compound & symmetry & case & measured & theory & result \\
\hline
A15 Ta3Si & Pm-3n & - & band gap 0 eV (A15, a metal, no gap) & GGA-PBEsol & computed VBM–CBM gap 0.00 eV \\
InGa3P3Sb & P3m1, trigonal & - & - & optPBE-vdW & enthalpy of formation -0.24 eV atom⁻¹ \\
Hf2SnVO8 & Cmm2 & - & - & WC & largest atomic spin magnetic moment 0.966 Bohr magnetons \\
In4Al2AsSb5 & P3m1 & -1% biaxial strain in the (0001) plane & - & GGA-PBEsol & softest optical mode frequency at q = 0 (negative if unstable) 23.72 cm⁻¹ \\